Calculated properties

Formula & Symmetry & Case & Theory & Remark & Result \\
\hline
ZnO & - & vacancy-copper pair (VO–CuZn), net spin 1 μB at charge +2 and 0 μB at charge +1 & HISS & such barriers missed their lab check, and real ones can be far lower & height of the crossing point above the initial-state minimum in the configuration coordinate diagram, electron capture at q = +2 0.07 eV; activation barrier for capture of an electron at charge +2, Marcus model 0.05 eV; non-radiative hole-capture barrier by Marcus theory, starting from charge state +1 0.33 eV \\
In-Ga-O in the amorphous phase (In:Ga at. ratio 1:1) & - & O atom (bonded to 2 In and 1 Ga; to 3 In and 1 Ga without the defect; 2.77 Å from the defect) at interstitial H (charge -1; as a hydroxyl; nearest metals Ga at 2.3 Å, Ga at 2.6 Å, In at 2.6 Å, In at 2.9 Å and Ga at 3.1 Å) & HSE06 on r2SCAN geometries & such values missed their lab check; a learned potential made the glass; metals trap two of the electrons, and in HSE06 such forms are almost never as stable as charge +1; includes a lasting rearrangement of the glass & C_Q(¹⁷O) 4.06 MHz \\
amorphous In-Zn oxide (In:Zn = 1:5) & - & O atom (bonded to 4 Zn; 3.23 Å from the defect) at interstitial H (charge +1; as a hydroxyl; nearest metals Zn at 2.2 Å, Zn at 2.3 Å, Zn at 2.5 Å, Zn at 2.8 Å and Zn at 2.9 Å) & r2SCAN meta-GGA & not checked against measurements; a learned potential made the glass; without the cell's charged background, about 0.2 eV higher per unit of positive charge; with the core hole its sign may differ & initial-state contribution to the O 1s binding energy shift from the average over O atoms in the defect-free film 0.07 eV; initial-state oxygen 1s core-electron binding energy minus that of the same atom without the defect 0.05 eV \\
the reaction Hacac* → acac* + H* on Ni/Si-terminated NiSi(010) (axes b < a < c) & - & Hacac: acetylacetone (enol), acac: acetylacetonate & harmonic transition-state theory on RPBE//rev-vdW-DF2 & - & base-10 logarithm of the forward reaction rate constant in s⁻¹ at 200 °C 10.8; base-10 logarithm of the forward reaction rate constant in s⁻¹ at 300 °C 11.2; base-10 logarithm of the forward reaction rate constant in s⁻¹ at 400 °C 11.5; log10 of the reverse rate coefficient in s⁻¹ per surface site at 300 °C, for unit coverages of the reacting species 1.8; log10 of the reactive sticking coefficient at 300 °C -4.4 \\
pristine TiN(100) surface & - & reaction MeOH → OMe* + H* (dissociative adsorption), 1.16 nm² cell & transition-state theory on RPBE//r2SCAN+rVV10 & r2SCAN+rVV10 missed its lab check on barriers; its electronic state is in doubt & log rate (base 10, s⁻¹ per free site) with the gas at 1 Torr as the initial state, at 300 °C -1.0; log rate (base 10, s⁻¹ per free site) with the gas at 1 Torr as the initial state, at 400 °C -0.6 \\
CoSi$_2$ & Fm$\bar{3}$m & (111) cleavage through a layer of substitutional Sc on Co sites, fluorite-type structure, 2.05 Sc per nm² or 1 per 4 primitive cells of the plane, neutral cell, cut between atomic planes 1.53 Å apart, with Si outermost on both sides & r2SCAN+rVV10 on r2SCAN geometries & not checked against measurements & rigid ΔW$_{sep}$ per Sc atom (doped minus pure crystal) -1.32 eV; σ$_{max}$ of the rigid traction–separation curve (estimated at the r²SCAN peak position) 28.9 GPa; estimated change in peak cohesive stress (σ$_{max}$ − σ$_{max}$,pure)/σ$_{max}$,pure at the r2SCAN peak-traction opening -9.2 % \\
F-doped silicon oxide (SiOF) with 7 at.% F (amorphous Si$_{36}$F$_8$O$_{68}$ model) & - & reaction Si-O + H2S → Si-SH + H-O of one molecule with one Si-O bond, at one 1.59 Å bond picked as typical, with the attacked Si bonded to 1 F and 3 O, and the leaving O to 2 Si at an angle of 153° to the bond & r2SCAN+rVV10 & this method missed its lab check on reaction energies; the glass is a bond-switching model; the attacked bond doesn't fully break & overall reaction energy from the free gas molecule and guest-free glass to the product (negative if downhill) 1.31 eV \\
clean Co(0001) & - & surface Co atom (bonded to 9 Co, and to O and C of the adsorbate; 0.1 Å above the adsorbate-free surface's top heavy atom) beside the adsorbed product of the step W(CO)5* → W(CO)4* + CO* (earlier: W(CO)6 dissociates at its bond to CO), coverage 1.19 per nm² & r2SCAN ΔSCF on r2SCAN+rVV10 geometries & its lab check passed, but had no case like this; the product may have lower forms; about the mean of a spin-split line & cobalt 2p3/2 core-electron binding energy shift (ΔCEBE) from the same level in the substrate -0.10 eV; Co 2p3/2 CLS in the initial-state approximation, relative to the substrate peak -0.10 eV; Co 2p3/2 core-level shift from the substrate line (final-state part only) 0.00 eV \\
GaN & - & cadmium-cadmium pair (CdGa–CdGa), charge -1, spin 1/2, about Cs symmetry, nucleus: Cd with 4 N at 2.15 to 2.19 Å, part of the defect, 2.19 Å from the atom with the most spin, the higher in isotropic coupling's size of 2 such & HSE06 hybrid DFT & the isotropic part lacks core polarization & ¹¹¹Cd isotropic hyperfine coupling constant 258 MHz; axial part (A∥ − a$_{iso}$)/2 of the cadmium-111 hyperfine interaction -29.7 MHz \\
reconstructed, initially bare β-Si$_3$N$_4$(0001) surface with 4.7 HF/nm² adsorbed & - & removal of one surface atom as NH3(g), 1.50 nm² cell & r2SCAN+rVV10 & not checked against measurements; a rebuilt layer, which a real surface needn't reach; an upper bound & removal energy of the most easily removed site found, with surface species providing any ligands 6.20 eV \\
F-43m AlAs with [Be_Al] = 1.4×10²¹ cm⁻³ (6.25% of Al sites) & - & periodic array of neutral dopants, at the undoped r2SCAN lattice, no spin-orbit coupling & TASK on r2SCAN geometries & the same calculation in HSE06 missed its lab check & computed shift in bandgap energy from the undoped to the doped crystal (host-like band edges) -0.025 eV \\
zinc-blende ZnS & F$\bar{4}$3m & tantalum-on-zinc substitution (TaZn) & G₀W₀@r2SCAN + r2SCAN relaxation energies & spin-orbit coupling matters here, and is left out; less sure for a partly filled d or f shell; an unsure finite-size correction; the host's gap may be too narrow; not converged with the cell's size; not checked against measurements & charge-state transition level (3+/2+) referenced to the VBM 1.02 eV \\
Nb interstitial in a-TaB$_2$ & - & relaxed from the largest voids, mean over sites & r2SCAN meta-GGA & a learned potential made the glass & Nb Bader charge at the local minimum 1.18 e; atomic volume of Nb at its relaxed site from Bader analysis 12.0 Å^3; magnetic moment of Nb at rest 0 μ_B; d$_{NN}$ of Nb at its relaxed site 2.22 Å \\
AlN & - & hydrogen-scandium pair (H$_{i}$–Sc$_{Al}$), net spin 0 μB at charge +1 and 1 μB at charge 0, in a metastable form at charge 0 & DD-r2SCAN & one charge is never the lowest (negative U) & mass-weighted displacement ΔQ between charge states +1 and 0 1.75 amu^½ Å; largest atom displacement on changing charge state, +1/0 0.18 Å \\
nitrided SiO2 on the polar faces of 4H-SiC & - & Si atom (bonded to 2 O at 1.65 to 1.66 Å, 1 C at 2.07 Å and 1 Si at 2.46 Å; 1.4 Å from the defect's centre; 1.5 Å into the amorphous SiO2 from the interface at the C face (000-1) of 4H-SiC) at an O vacancy (charge 0; 2.3 Å into the amorphous SiO2 from the interface at the C face (000-1) of 4H-SiC) in a stack & HSE06 ΔSCF & atoms' shifts narrowly missed their lab check; one small model of the interface; the frozen core made Si's shifts 12% too large in test molecules & change in the same atom's Si 2p binding energy on introducing the defect -0.48 eV \\
the reaction SiHCl3* → SiHCl2* + Cl* on Si-terminated tetragonal WSi2(112) precovered with 4.8 CH3 per nm² & - & 1.24 nm² cell & harmonic transition-state theory on optB88-vdW//rev-vdW-DF2 & the same calculation in rev-vdW-DF2 missed its lab check on clean surfaces' barriers; the barrier may be too high, as the path starts above the reactants' lowest state; the layer rearranges into a higher form than its reference, and a lower one may exist & base-10 logarithm of the forward reaction rate constant in s⁻¹ at 200 °C -5.1; base-10 logarithm of the forward reaction rate constant in s⁻¹ at 300 °C -2.2; base-10 logarithm of the forward reaction rate constant in s⁻¹ at 400 °C -0.1; log10 of the reactive sticking probability at 300 °C, assuming no blocking by the layer -15.2 \\